Calculated properties

compound  case  method  remark  minimum energy thermochemically required for the reaction at 0 K [eV]
dissociative attachment process e + SnH₂Br₂ → H + SnHBr₂⁻ in the gas phase  -  r²SCAN-D4//ωB97X-D3(BJ)  not checked against measurements  -0.36
gas-phase dissociative electron attachment e⁻ + MgH(iPr) → MgH + iPr⁻  -  r²SCAN-D4//ωB97X-D3(BJ)  not checked against measurements  2.24
gas-phase DI process e⁻ + Ni(CO)₃(PF₃) → 2e⁻ + Ni(CO)₃⁺ + PF₃  -  ωB97M-V//ωB97X-D3(BJ)  not checked against measurements; far from the other functionals; the double hybrid and the other functionals disagree  8.64
the gas-phase dissociative electron attachment e⁻ + Ta(NEt)Br3 → Ta(NEt)Br2⁻ + Br  -  ωB97M-V//ωB97X-D3(BJ)  not checked against measurements; a ground state's spin is unsure; spin-contaminated  2.60
the gas-phase ion-pair formation e⁻ + CFCl2Br → CFClBr⁺ + Cl⁻ + e⁻  -  B2GP-PLYP-D3(BJ)//ωB97X-D3(BJ)  not checked against measurements  7.64
dissociative electron attachment to gas-phase NiF yielding F⁻ and Ni  -  PBE0-D3(BJ)//ωB97X-D3(BJ)  not checked against measurements  0.93
gas-phase ion-pair formation e⁻ + MoCp(NH2)2 → MoCp(NH2)⁺ + NH2⁻ + e⁻  -  ωB97M-V//ωB97X-D3(BJ)  not checked against measurements; a ground state's spin is unsure  8.52
gas-phase dissociative ionization e⁻ + RuMe(CO) → RuMe + CO⁺ + 2 e⁻  -  PBE0-D3(BJ)//ωB97X-D3(BJ)  not checked against measurements  16.15
gas-phase dissociative ionization e⁻ + SnH3Ph → SnH3 + Ph⁺ + 2 e⁻  -  ωB97M-V//ωB97X-D3(BJ)  not checked against measurements  11.38
the gas-phase dissociative electron attachment e⁻ + BH2(iPr) → BH2⁻ + iPr  -  PBE0-D3(BJ)//ωB97X-D3(BJ)  not checked against measurements; a ground state's spin is unsure  3.62
THF-loss channel leading to HfCl₄⁻ in gas-phase DEA to HfCl₄·THF  thf: tetrahydrofuran  PBE0-D3(BJ)//ωB97X-D3(BJ)  not checked against measurements  -0.22
electron-impact cracking of RhBr(CO)₃ gas to Rh(CO)₃⁺ + Br + 2e⁻  -  r²SCAN-D4//ωB97X-D3(BJ)  not checked against measurements  10.94